DFT results

CrIr₃ [No. 221]
functional: a learned potential, in random cells that it relaxed and DFT didn't
MLIP ordering energy (MLIP-relaxed cells, no DFT relaxation): 97 meV per atom

KSrTa₂O₆ [No. 123], pair: K Sr
functional: a learned potential, in random cells that it relaxed and DFT didn't
MLIP ordering energy (MLIP-relaxed cells, no DFT relaxation): 4 meV per atom

ordered ZrSe₁.₅S₁.₅ [No. 6], pair: S Se
functional: a learned potential, in random cells that it relaxed and DFT didn't
MLIP ordering energy (MLIP-relaxed cells, no DFT relaxation): -19 meV per atom

sulvanite-type copper vanadium selenide, pair: Cu V
functional: a learned potential, in random cells that it relaxed and DFT didn't
MLIP ordering energy (MLIP-relaxed cells, no DFT relaxation): 195 meV per atom

Ho₂CuSi₃ [No. 69], pair: Cu Si
functional: a learned potential, in random cells that it relaxed and DFT didn't
MLIP ordering energy (MLIP-relaxed cells, no DFT relaxation): 91 meV per atom

TiNbC₂ [No. 166], pair: Nb Ti
functional: a learned potential, in random cells that it relaxed and DFT didn't
MLIP ordering energy (MLIP-relaxed cells, no DFT relaxation): 1 meV per atom